Calculated properties

LAK on r2SCAN geometries predicts that an O atom (neighbours Ga at 1.92 Å (which has 5 O), Zn at 1.94 Å (5 O), In at 2.28 Å (5 O), In at 2.29 Å (5 O); 2.97 Å from the defect) at an O vacancy (charge +1; the missing O was bonded to 3 In; nearest metals In at 2.0 Å, In at 2.2 Å, In at 2.8 Å, Ga at 3.3 Å and Ga at 3.9 Å) in non-crystalline In–Ga–Zn oxide with [In]:[Ga]:[Zn] = 1:2:1 (remark: not checked against measurements; a learned potential made the glass; this form is never the stable one in HSE06) has a ¹⁷O isotropic hfcc of -87.0 MHz, a principal value of A(¹⁷O) with the smallest magnitude of -73.0 MHz, a ¹⁷O hyperfine principal value (intermediate in magnitude) of -74.0 MHz and a largest-magnitude principal value of the ¹⁷O hyperfine tensor of -115 MHz. HSE06 on r2SCAN geometries predicts that an O atom (neighbours Ga at 1.79 Å (which has 4 O), Ga at 1.82 Å (3 O), Zn at 1.96 Å (4 O); 2.84 Å from the defect) at an O vacancy (charge +1; the missing O was bonded to 1 Ga and 2 Zn; nearest metals Ga at 1.9 Å, Zn at 2.3 Å, Zn at 2.3 Å, Zn at 3.1 Å and In at 3.7 Å) in amorphous InGaZnO4 of low density (5.24 g/cm³) (remark: not checked against measurements; a learned potential made the glass; this form is never the stable one in HSE06) has a ¹⁷O isotropic hfcc of -66.5 MHz, a principal value of A(¹⁷O) with the smallest magnitude of -56.2 MHz, a ¹⁷O hyperfine principal value (intermediate in magnitude) of -56.7 MHz and a largest-magnitude principal value of the ¹⁷O hyperfine tensor of -86.5 MHz. HSE06 on r2SCAN geometries predicts that an O atom (neighbours Ga at 1.86 Å (which has 4 O), Ga at 1.91 Å (3 O), In at 2.09 Å (6 O); 3.94 Å from the defect) at an O vacancy holding one H (charge 0; as H on metal; the missing O was bonded to 1 In, 1 Ga and 1 Zn; nearest metals In at 1.9 Å, Zn at 2.1 Å, Ga at 2.3 Å, In at 3.3 Å and In at 3.4 Å) in non-crystalline In–Ga–Zn oxide with [In]:[Ga]:[Zn] = 2:3:1 (remark: not checked against measurements; a learned potential made the glass; it may ionize in a larger cell; this form is never the stable one in HSE06) has a ¹⁷O isotropic hfcc of -59.0 MHz, a principal value of A(¹⁷O) with the smallest magnitude of -49.9 MHz, a ¹⁷O hyperfine principal value (intermediate in magnitude) of -50.3 MHz and a largest-magnitude principal value of the ¹⁷O hyperfine tensor of -76.7 MHz. r2SCAN meta-GGA predicts that an O atom (neighbours In at 2.05 Å (which has 5 O), In at 2.15 Å (5 O), In at 2.16 Å (6 O); 3.01 Å from the defect) at an O vacancy (charge +1; the missing O was bonded to 2 In and 1 Ga; nearest metals In at 1.8 Å, In at 2.1 Å, Ga at 2.3 Å, In at 3.0 Å and Ga at 3.4 Å) in non-crystalline In–Ga–Zn oxide with [In]:[Ga]:[Zn] = 3:2:1 (remark: not checked against measurements; a learned potential made the glass; it may ionize in a larger cell; this form is never the stable one in HSE06) has a ¹⁷O isotropic hfcc of -50.0 MHz, a principal value of A(¹⁷O) with the smallest magnitude of -44.3 MHz, a ¹⁷O hyperfine principal value (intermediate in magnitude) of -44.4 MHz and a largest-magnitude principal value of the ¹⁷O hyperfine tensor of -61.3 MHz. r2SCAN meta-GGA predicts that an O atom (neighbours Ga at 1.90 Å (which has 3 O), Ga at 1.92 Å (5 O), Zn at 2.04 Å (4 O); 3.08 Å from the defect) at an O vacancy holding one H (charge 0; as H on metal; the missing O was bonded to 2 Ga and 1 Zn; nearest metals Ga at 1.6 Å, Ga at 1.9 Å, Zn at 2.2 Å, Ga at 3.2 Å and Ga at 3.3 Å) in non-crystalline In–Ga–Zn oxide with [In]:[Ga]:[Zn] = 1:3:2 (remark: not checked against measurements; a learned potential made the glass; this form is never the stable one in HSE06) has a ¹⁷O isotropic hfcc of -49.2 MHz, a principal value of A(¹⁷O) with the smallest magnitude of -32.5 MHz, a ¹⁷O hyperfine principal value (intermediate in magnitude) of -32.8 MHz and a largest-magnitude principal value of the ¹⁷O hyperfine tensor of -82.2 MHz. r2SCAN meta-GGA gives an O atom (neighbours Zn at 1.95 Å (which has 4 O), Zn at 1.95 Å (3 O), Zn at 2.07 Å (4 O), In at 2.09 Å (5 O); 2.42 Å from the defect) at interstitial H (charge 0; as H on metal; nearest metals Zn at 1.7 Å, Zn at 1.8 Å, In at 2.8 Å, Zn at 2.9 Å and Zn at 3.3 Å) in amorphous In-Zn-O with In:Zn = 1:2 (remark: a learned potential made the glass; the structure isn't a minimum in HSE06; this form is never the stable one in HSE06) a ¹⁷O isotropic hfcc of -19.2 MHz, a principal value of A(¹⁷O) with the smallest magnitude of -2.6 MHz, a ¹⁷O hyperfine principal value (intermediate in magnitude) of -3.0 MHz and a largest-magnitude principal value of the ¹⁷O hyperfine tensor of -51.8 MHz. LAK on r2SCAN geometries predicts that an O atom (neighbours Ga at 1.84 Å (which has 4 O), Zn at 1.91 Å (4 O), Zn at 1.99 Å (5 O); 2.96 Å from the defect) at an O vacancy holding one H (charge 0; as H on metal; the missing O was bonded to 3 Ga; nearest metals Ga at 1.5 Å, Ga at 2.0 Å, Ga at 2.7 Å, Zn at 2.8 Å and Zn at 3.4 Å) in amorphous Ga-Zn oxide (Ga:Zn = 2:1) (remark: not checked against measurements; a learned potential made the glass; this form is never the stable one in HSE06) has a ¹⁷O isotropic hfcc of -64.9 MHz, a principal value of A(¹⁷O) with the smallest magnitude of -50.0 MHz, a ¹⁷O hyperfine principal value (intermediate in magnitude) of -50.4 MHz and a largest-magnitude principal value of the ¹⁷O hyperfine tensor of -94.5 MHz. HSE06 on r2SCAN geometries predicts that an O atom (neighbours Ga at 1.85 Å (which has 4 O), Zn at 1.87 Å (4 O), Zn at 1.94 Å (4 O); 2.51 Å from the defect) at interstitial H (charge 0; as H on metal; nearest metals Zn at 1.8 Å, Zn at 1.9 Å, Zn at 3.0 Å, Ga at 3.2 Å and Zn at 3.3 Å) in amorphous Ga-Zn oxide (Ga:Zn = 1:1) (remark: a learned potential made the glass; the structure isn't a minimum in HSE06; this form is never the stable one in HSE06) has a ¹⁷O isotropic hfcc of -24.9 MHz, a principal value of A(¹⁷O) with the smallest magnitude of -3.9 MHz, a ¹⁷O hyperfine principal value (intermediate in magnitude) of -4.3 MHz and a largest-magnitude principal value of the ¹⁷O hyperfine tensor of -66.5 MHz. LAK on r2SCAN geometries predicts that an O atom (neighbours Ga at 1.87 Å (which has 3 O), Ga at 1.89 Å (4 O), In at 2.21 Å (5 O); 2.8 Å from the defect) at an O vacancy (charge +1; the missing O was bonded to 3 Ga; nearest metals Ga at 1.7 Å, Ga at 2.1 Å, Ga at 2.4 Å, Ga at 3.4 Å and In at 3.6 Å) in amorphous In-Ga-Zn oxide (In:Ga:Zn = 1:4:1) (remark: not checked against measurements; a learned potential made the glass; this form is never the stable one in HSE06) has a ¹⁷O isotropic hfcc of -42.6 MHz, a principal value of A(¹⁷O) with the smallest magnitude of -35.8 MHz, a ¹⁷O hyperfine principal value (intermediate in magnitude) of -35.8 MHz and a largest-magnitude principal value of the ¹⁷O hyperfine tensor of -56.1 MHz. r2SCAN meta-GGA predicts that an O atom (neighbours In at 2.05 Å (which has 6 O), In at 2.05 Å (4 O), In at 2.14 Å (7 O), Ga at 2.25 Å (5 O); 3.05 Å from the defect) at an O vacancy (charge +1; the missing O was bonded to 3 In; nearest metals In at 2.0 Å, In at 2.0 Å, In at 2.4 Å, Ga at 3.2 Å and In at 3.5 Å) in amorphous In-Ga-O with In:Ga = 1:1 (remark: not checked against measurements; a learned potential made the glass; this form is never the stable one in HSE06) has a ¹⁷O isotropic hfcc of -57.3 MHz, a principal value of A(¹⁷O) with the smallest magnitude of -47.5 MHz, a ¹⁷O hyperfine principal value (intermediate in magnitude) of -47.7 MHz and a largest-magnitude principal value of the ¹⁷O hyperfine tensor of -76.8 MHz. r2SCAN meta-GGA predicts that an O atom (neighbours Ga at 1.85 Å (which has 3 O), Ga at 1.88 Å (4 O), Zn at 1.98 Å (5 O); 2.97 Å from the defect) at an O vacancy (charge +1; the missing O was bonded to 1 In, 1 Ga and 1 Zn; nearest metals Ga at 2.1 Å, In at 2.1 Å, Zn at 2.5 Å, Zn at 3.2 Å and Ga at 3.4 Å) in non-crystalline In–Ga–Zn oxide with [In]:[Ga]:[Zn] = 1:3:6 (remark: not checked against measurements; a learned potential made the glass; this form is never the stable one in HSE06) has a ¹⁷O isotropic hfcc of -69.4 MHz, a principal value of A(¹⁷O) with the smallest magnitude of -58.1 MHz, a ¹⁷O hyperfine principal value (intermediate in magnitude) of -58.5 MHz and a largest-magnitude principal value of the ¹⁷O hyperfine tensor of -91.4 MHz. HSE06 on r2SCAN geometries predicts that an O atom (neighbours Ga at 1.77 Å (which has 3 O), Ga at 1.78 Å (4 O); 2.85 Å from the defect) at an O vacancy holding two H (charge +1; as H2; the missing O was bonded to 1 In and 2 Ga; nearest metals Ga at 1.9 Å, Ga at 2.2 Å, In at 2.4 Å, Ga at 3.3 Å and Ga at 3.6 Å) in amorphous In-Ga-O with In:Ga = 1:5 (remark: not checked against measurements; a learned potential made the glass; this form is never the stable one in HSE06) has a ¹⁷O isotropic hfcc of -23.7 MHz, a principal value of A(¹⁷O) with the smallest magnitude of -10.2 MHz, a ¹⁷O hyperfine principal value (intermediate in magnitude) of -10.9 MHz and a largest-magnitude principal value of the ¹⁷O hyperfine tensor of -49.9 MHz. LAK on r2SCAN geometries predicts that an O atom (neighbours Ga at 1.81 Å (which has 3 O), In at 2.10 Å (6 O), In at 2.25 Å (6 O); 2.85 Å from the defect) at an O vacancy (charge +1; the missing O was bonded to 1 Ga and 3 Zn; nearest metals Ga at 1.8 Å, Zn at 2.1 Å, Zn at 2.2 Å, Zn at 2.2 Å and In at 2.9 Å) in non-crystalline In–Ga–Zn oxide with [In]:[Ga]:[Zn] = 1:1:2 (remark: not checked against measurements; a learned potential made the glass; it may ionize in a larger cell; this form is never the stable one in HSE06) has a ¹⁷O isotropic hfcc of -47.0 MHz, a principal value of A(¹⁷O) with the smallest magnitude of -35.7 MHz, a ¹⁷O hyperfine principal value (intermediate in magnitude) of -36.3 MHz and a largest-magnitude principal value of the ¹⁷O hyperfine tensor of -69.1 MHz. r2SCAN meta-GGA predicts that an O atom (neighbours In at 2.13 Å (which has 4 O), In at 2.13 Å (5 O), In at 2.30 Å (4 O), In at 2.45 Å (6 O); 2.48 Å from the defect) at an O vacancy (charge +1; the missing O was bonded to 3 In and 1 Zn; nearest metals In at 1.7 Å, Zn at 2.4 Å, In at 2.7 Å, In at 2.9 Å and In at 2.9 Å) in amorphous In-Zn-O with In:Zn = 5:1 (remark: not checked against measurements; a learned potential made the glass; it may ionize in a larger cell; this form is never the stable one in HSE06) has a ¹⁷O isotropic hfcc of -106 MHz, a principal value of A(¹⁷O) with the smallest magnitude of -96.0 MHz, a ¹⁷O hyperfine principal value (intermediate in magnitude) of -97.0 MHz and a largest-magnitude principal value of the ¹⁷O hyperfine tensor of -125 MHz. HSE06 on r2SCAN geometries gives an O atom (neighbours Ga at 1.82 Å (which has 4 O), Ga at 1.90 Å (4 O), Ga at 1.92 Å (5 O); 2.94 Å from the defect) at an O vacancy (charge +1; the missing O was bonded to 3 Ga; nearest metals Ga at 1.7 Å, Ga at 1.7 Å, Ga at 1.8 Å, Ga at 3.7 Å and Ga at 3.7 Å) in Ga₂O₃ in the amorphous phase (remark: not checked against measurements; a learned potential made the glass; this form is never the stable one in HSE06) a ¹⁷O isotropic hfcc of -71.0 MHz, a principal value of A(¹⁷O) with the smallest magnitude of -57.0 MHz, a ¹⁷O hyperfine principal value (intermediate in magnitude) of -58.0 MHz and a largest-magnitude principal value of the ¹⁷O hyperfine tensor of -99.0 MHz. LAK on r2SCAN geometries gives an O atom (neighbours Ga at 1.87 Å (which has 4 O), Ga at 1.88 Å (3 O), Zn at 2.08 Å (4 O), Zn at 2.23 Å (5 O); 3.48 Å from the defect) at an O vacancy holding one H (charge 0; as H on metal; the missing O was bonded to 3 Ga; nearest metals Ga at 1.7 Å, Ga at 2.2 Å, Ga at 2.4 Å, Ga at 3.1 Å and Zn at 3.5 Å) in amorphous Ga-Zn-O with Ga:Zn = 5:1 (remark: not checked against measurements; a learned potential made the glass; this form is never the stable one in HSE06) a ¹⁷O isotropic hfcc of -97.0 MHz, a principal value of A(¹⁷O) with the smallest magnitude of -86.0 MHz, a ¹⁷O hyperfine principal value (intermediate in magnitude) of -87.0 MHz and a largest-magnitude principal value of the ¹⁷O hyperfine tensor of -119 MHz. HSE06 on r2SCAN geometries predicts that an O atom (neighbours Zn at 2.07 Å (which has 4 O), In at 2.16 Å (4 O), In at 2.21 Å (6 O), In at 2.24 Å (6 O); 3.97 Å from the defect) at an O vacancy holding one H (charge 0; as H on metal; the missing O was bonded to 3 In and 1 Zn; nearest metals In at 1.8 Å, Zn at 2.1 Å, In at 2.2 Å, In at 2.4 Å and Ga at 3.3 Å) in non-crystalline In–Ga–Zn oxide with [In]:[Ga]:[Zn] = 2:1:1 (remark: not checked against measurements; a learned potential made the glass; it may ionize in a larger cell; this form is never the stable one in HSE06) has a ¹⁷O isotropic hfcc of -30.0 MHz, a principal value of A(¹⁷O) with the smallest magnitude of -22.9 MHz, a ¹⁷O hyperfine principal value (intermediate in magnitude) of -23.0 MHz and a largest-magnitude principal value of the ¹⁷O hyperfine tensor of -44.0 MHz. HSE06 on r2SCAN geometries gives an O atom (neighbours Zn at 1.97 Å (which has 4 O), In at 2.15 Å (5 O), In at 2.22 Å (6 O), In at 2.28 Å (5 O); 5.39 Å from the defect) at an O vacancy holding one H (charge 0; as H on metal; the missing O was bonded to 2 In and 2 Zn; nearest metals In at 2.0 Å, Zn at 2.1 Å, In at 2.2 Å, Zn at 2.3 Å and Zn at 3.0 Å) in amorphous In-Zn-O with In:Zn = 1:1 (remark: not checked against measurements; a learned potential made the glass; it may ionize in a larger cell; this form is never the stable one in HSE06) a ¹⁷O isotropic hfcc of -52.2 MHz, a principal value of A(¹⁷O) with the smallest magnitude of -39.6 MHz, a ¹⁷O hyperfine principal value (intermediate in magnitude) of -39.8 MHz and a largest-magnitude principal value of the ¹⁷O hyperfine tensor of -77.4 MHz. LAK on r2SCAN geometries gives an O atom (neighbours Zn at 2.00 Å (which has 4 O), Zn at 2.05 Å (4 O), In at 2.14 Å (5 O), In at 2.29 Å (4 O); 2.5 Å from the defect) at an O vacancy (charge +1; the missing O was bonded to 3 In and 1 Ga; nearest metals In at 2.0 Å, In at 2.2 Å, In at 2.3 Å, Ga at 2.9 Å and Zn at 3.2 Å) in non-crystalline In–Ga–Zn oxide with [In]:[Ga]:[Zn] = 3:1:2 (remark: not checked against measurements; a learned potential made the glass; this form is never the stable one in HSE06) a ¹⁷O isotropic hfcc of -86.0 MHz, a principal value of A(¹⁷O) with the smallest magnitude of -69.0 MHz, a ¹⁷O hyperfine principal value (intermediate in magnitude) of -69.0 MHz and a largest-magnitude principal value of the ¹⁷O hyperfine tensor of -118 MHz. r2SCAN meta-GGA predicts that an O atom (neighbours Ga at 1.92 Å (which has 3 O), Zn at 1.95 Å (4 O), In at 2.06 Å (4 O), In at 2.31 Å (5 O); 2.47 Å from the defect) at an O vacancy (charge +1; the missing O was bonded to 2 In, 1 Ga and 1 Zn; nearest metals Ga at 1.6 Å, In at 2.2 Å, In at 2.3 Å, Zn at 2.6 Å and Ga at 3.2 Å) in non-crystalline In–Ga–Zn oxide with [In]:[Ga]:[Zn] = 3:1:1 (remark: not checked against measurements; a learned potential made the glass; the structure isn't a minimum in HSE06; it may ionize in a larger cell; this form is never the stable one in HSE06) has a ¹⁷O isotropic hfcc of -78.0 MHz, a principal value of A(¹⁷O) with the smallest magnitude of -66.0 MHz, a ¹⁷O hyperfine principal value (intermediate in magnitude) of -66.0 MHz and a largest-magnitude principal value of the ¹⁷O hyperfine tensor of -102 MHz. r2SCAN meta-GGA predicts that an O atom (neighbours Ga at 1.82 Å (which has 3 O), In at 2.12 Å (5 O), In at 2.21 Å (6 O); 3.5 Å from the defect) at an O vacancy (charge +1; the missing O was bonded to 1 In and 2 Ga; nearest metals Ga at 2.1 Å, Ga at 2.5 Å, In at 2.6 Å, In at 3.3 Å and Ga at 3.3 Å) in amorphous In-Ga-O with In:Ga = 2:1 (remark: not checked against measurements; a learned potential made the glass; it may ionize in a larger cell; this form is never the stable one in HSE06) has a ¹⁷O isotropic hfcc of -29.1 MHz, a principal value of A(¹⁷O) with the smallest magnitude of -21.3 MHz, a ¹⁷O hyperfine principal value (intermediate in magnitude) of -21.8 MHz and a largest-magnitude principal value of the ¹⁷O hyperfine tensor of -44.3 MHz. HSE06 on r2SCAN geometries predicts that an O atom (neighbours Ga at 1.81 Å (which has 3 O), Zn at 2.01 Å (5 O), Zn at 2.03 Å (4 O), Zn at 2.42 Å (5 O); 2.6 Å from the defect) at an O vacancy (charge +1; the missing O was bonded to 2 In and 1 Ga; nearest metals Ga at 1.6 Å, In at 2.0 Å, Zn at 3.2 Å, Zn at 3.3 Å and In at 3.3 Å) in amorphous In-Ga-Zn oxide (In:Ga:Zn = 5:1:6) (remark: not checked against measurements; a learned potential made the glass; this form is never the stable one in HSE06) has a ¹⁷O isotropic hfcc of -18.9 MHz, a principal value of A(¹⁷O) with the smallest magnitude of -7.6 MHz, a ¹⁷O hyperfine principal value (intermediate in magnitude) of -8.0 MHz and a largest-magnitude principal value of the ¹⁷O hyperfine tensor of -41.1 MHz. HSE06 on r2SCAN geometries predicts that an O atom (neighbours Zn at 1.93 Å (which has 3 O), Zn at 2.04 Å (4 O), Zn at 2.07 Å (4 O), Zn at 2.11 Å (4 O); 2.14 Å from the defect) at an O vacancy (charge +1; the missing O was bonded to 4 Zn; nearest metals Zn at 1.8 Å, Zn at 2.2 Å, Zn at 2.2 Å, Zn at 2.5 Å and Zn at 3.3 Å) in amorphous Ga-Zn oxide (Ga:Zn = 1:2) (remark: not checked against measurements; a learned potential made the glass; it may ionize in a larger cell; this form is never the stable one in HSE06) has a ¹⁷O isotropic hfcc of -97.0 MHz, a principal value of A(¹⁷O) with the smallest magnitude of -87.0 MHz, a ¹⁷O hyperfine principal value (intermediate in magnitude) of -88.0 MHz and a largest-magnitude principal value of the ¹⁷O hyperfine tensor of -117 MHz.